Simulation summary

scalar-relativistic r²SCAN run on an isolated pair of neutral He and Hg atoms, lowest electronic state found, the interaction energy over the bare nuclei's repulsion (remark: not checked against measurements) finished: screening function (0.8 Å apart) = 0.0208, screening function (0.9 Å apart) = 0.0152, screening function (1 Å apart) = 0.0111, screening function (1.1 Å apart) = 0.00824, screening function (1.2 Å apart) = 0.00616, screening function (1.3 Å apart) = 0.00465
DD-PBE0 on HSE06 geometries run on m-HfO₂, Ru_Hf, charge +2, spin 1, about C1 symmetry, nucleus: O with 1 Ru at 2.03 Å and 3 Hf at 2.22 to 2.35 Å, 2.03 Å from the atom with the most spin finished: isotropic ¹⁷O hyperfine coupling a = -4.69 MHz, axial ¹⁷O hyperfine coupling b (A∥ = a + 2b) = 5.27 MHz, quadrupole coupling eQVzz/h of ¹⁷O = -6.10 MHz, net spin on the atom (in its Voronoi cell) = 0.079 electrons